First-principles data

## elementary step RhF6* + H* ⟶ RhF5* + HF* on H-precovered Rh(111) at 9.9 H per nm², 1.01 nm² of surface per periodic cell
rev-vdW-DF2 results
remark: the barrier may be too low, as DFT didn't follow the whole path; DFT didn't follow the whole path
Rh-F distance in the transition state (breaking bond): 2.07 Å
F-H distance in the transition state (forming bond): 1.28 Å
magnitude of the transition state's imaginary frequency (rigid slab): 822 cm-1
net Bader charge on the adsorbate in the transition state: -0.99 e
zero-point correction to the forward barrier: -0.08 eV